Simulation summary

VRh (110) surface (P4/mmm), 21.0 Å slab by WC -> density of states N(E) averaged over approximately E$_{F}$ ± 0.2 eV 1.114 states/eV per atom
Zn$_{8}$S$_{6}$TeSe (Pm) by GGA-PBEsol -> density ρ 4.653 g/cm³, average nearest-neighbor distance ⟨d$_{NN}$⟩ 2.339 Å, length of lattice vector a 6.703 Å, b lattice parameter 3.876 Å, c 12.86 Å, angle β between the conventional lattice vectors a and c 100.1 deg
Cs$_{3}$RbRhO$_{4}$ (Cm) by r²SCAN (remark: doubtful: two programs disagree under PBEsol) -> m$_{e}$* 3.46 mₑ
Sr$_{2}$Ag$_{4}$SbAs$_{3}$ (C222) by BEEF-vdW -> density of states N(E) averaged over approximately E$_{F}$ ± 0.4 eV 0.254 states/eV per atom
HfZr$_{12}$Al$_{3}$ (P4/mmm), neutral Zr vacancy (site 1 of 5), supercell size: 32 atoms by r²SCAN -> density of states N(E) averaged over approximately E$_{F}$ ± 0.4 eV 1.008 states/eV per atom
orthorhombic CaTiO3 (Pnma), Ba substituting for Ca, 1 in 8 by r²SCAN -> substitution energy E$_{sub}$ 1.05 eV
MgSc$_{3}$Au$_{2}$ (P4/mmm) by PET-OMat-S (machine-learned potential) -> shear modulus (VRH average) 26.32 GPa, isotropic Young's modulus in the Voigt–Reuss–Hill (VRH) scheme 70.03 GPa, elastic modulus C$_{11}$ 98.80 GPa, elastic modulus C$_{12}$ 69.94 GPa, elastic modulus C$_{13}$ 60.40 GPa, elastic modulus C$_{33}$ 67.21 GPa
NbCu$_{2}$Al (P4/mmm) by r²SCAN -> density of states N(E) averaged over approximately E$_{F}$ ± 0.4 eV 0.516 states/eV per atom
Sc$_{2}$Pd$_{5}$PtSi (Cm) by N12 -> density of states N(E) averaged over approximately E$_{F}$ ± 0.4 eV 0.393 states/eV per atom
Rh$_{4}$SiP (R$\bar{3}$m), P-site C, substitution level 1/4 by GGA-PBEsol -> substitution energy E$_{sub}$ 4.28 eV
PtPdS$_{4}$ (P2$_{1}$/c), neutral S vacancy (next to 2 Pd and 1 S), 24-atom cell, chemical potentials of the pure elements by SevenNet-0 (machine-learned potential) (remark: doubtful: it includes the strain energy of another functional's geometry) -> formation enthalpy 1.02 eV
EuHgGeSe$_{4}$ (Ama2), Ge-site Ga, substitution level 1/4 by GGA-PBEsol -> substitution energy E$_{sub}$ -0.92 eV
InNiSn (F$\bar{4}$3m), neutral In antisite on the Ni site, supercell size: 24 atoms by rMS-RPBEl -> density of states N(E) averaged over approximately E$_{F}$ ± 0.4 eV 0.349 states/eV per atom
famatinite-type Cu$_{3}$AsSe$_{4}$, Se-site Cl, substitution level 1/16 by PET-MAD-S 1.6 (machine-learned potential) -> substitution energy E$_{sub}$ -0.73 eV
A15 Mo3Sn (Pm-3n) by MVS -> density of states N(E) averaged over approximately E$_{F}$ ± 0.4 eV 0.555 states/eV per atom
NpN (Fm-3m), (001) surface, 14.4 Å film by DFT-LDA -> net spin moment 1.46 μB/atom
SnGe$_{7}$Se$_{7}$Te (Pmm2), neutral Sn antisite on the Ge site (site 4 of 5), 32-atom cell, chemical potentials of the pure elements by SOGGA (remark: doubtful: it includes the strain energy of another functional's geometry) -> formation enthalpy -0.31 eV
Sc$_{2}$Rh$_{4}$ZnIn (C2/m) by HISS -> computed bandgap 0.00 eV
LaTiSb$_{2}$ (P4/nmm), neutral Ti antisite on the La site, supercell size: 32 atoms by vdW-DF-cx -> density of states N(E) averaged over approximately E$_{F}$ ± 0.4 eV 0.807 states/eV per atom
MgLa$_{2}$Y (100) surface (C2/m), 13.1 Å slab by r²SCAN -> workfunction 3.05 eV
MnNi$_{2}$Ga$_{3}$ (101) surface (P4/mmm), 10.5 Å slab by r²SCAN -> specific surface energy 1.61 J/m^2
CaHgO2 (P63/mmc), (11-20) surface, 8.9 Å film by DFT-LDA -> valence band maximum below the vacuum level 4.97 eV
HfCo$_{2}$Ga$_{5}$ (100) surface (I4/mmm), 9.8 Å slab by r²SCAN -> workfunction 4.49 eV
RhCu$_{2}$Al$_{3}$ (P$\bar{3}$m1), neutral Al vacancy (8-fold site), supercell size: 36 atoms by r²SCAN+D3(BJ) -> density of states N(E) averaged over approximately E$_{F}$ ± 0.4 eV 0.248 states/eV per atom
La$_{2}$PdCu (010) surface (Amm2), 5.9 Å slab by vdW-DF-cx (remark: doubtful: it includes the strain energy of another functional's geometry) -> specific surface energy 1.33 J/m^2
CaTiF$_{5}$ (C2/c) by PBEsol+DMFT -> maximum dynamically screened moment of a d shell in the paramagnetic state 0.988 μ_B, maximum instantaneous local moment of a d shell 1.221 μ_B
ScAg2In (Fm-3m), Zn substituting for Ag, 1 in 16 by HSE -> substitution energy E$_{sub}$ 0.01 eV
TaRuCu$_{2}$ (I4/mmm) by r²SCAN+SOC -> computed bandgap 0.00 eV
Pd$_{6}$CuAs (100) surface (I4/mmm), 8.1 Å slab by r²SCAN -> average nearest-neighbor distance ⟨d$_{NN}$⟩ 2.576 Å, geometric slab thickness excluding atomic radii 6.601 Å, shortest interatomic distance 2.440 Å
MgZn$_{3}$S$_{2}$Se$_{2}$ (Pm) by WC -> V/N 21.5 Å3/atom
MgZn$_{2}$SSe$_{2}$ (100) surface (I$\bar{4}$m2), 6.0 Å slab by SevenNet-0 (machine-learned potential) -> specific surface energy 0.43 J/m^2
MgCd$_{2}$SSe$_{2}$ (100) surface (Imm2), 12.6 Å slab by vdW-DF -> E$_{vac}$ − E$_{CBM}$ 4.05 eV